Crystal & Case & Theory & Remark & Average length of the stretching bonds [Å] \\
\hline
(0001) surface of β-Si$_3$N$_4$ bearing 6.0 NH$_2$ and 6.0 NH per square nanometer & band of the symmetric Mo-Cl stretch of Cl bonded to Mo (one mode per cell) at the reacting site after the step N-H* + MoCl5 → N-MoCl4* + HCl, 1.5 nm² cell & PBEsol & the product may have lower forms & 2.336 \\